First-principles data

tetragonal Sr2HfRuO6 in #87, -2% biaxial strain in the (100) plane
functional: PBEsol
electronic density of states near the Fermi level (within about 0.2 eV): 0.265 states/eV per atom
degree of spin polarisation around E_F: -86.26 %
maximum spin magnetic moment on a single atom: 1.374 μB
total energy per atom referenced to zero strain: 11.46 meV per atom
half-trace of the in-plane stress tensor (compression negative): -7.223 GPa

rhombohedral Hg2PBr in #160
functional: PBE+D4
electronic density of states near the Fermi level (within about 0.2 eV): 0.129 states/eV per atom

tetragonal MgIn2GeO6 in #123
functional: MS2
electronic density of states near the Fermi level (within about 0.2 eV): 0.226 states/eV per atom

trigonal Ta2V3CN4 in #156, on the lattice of Ta2Nb3CN4
functional: PBEsol
electronic density of states near the Fermi level (within about 0.2 eV): 0.439 states/eV per atom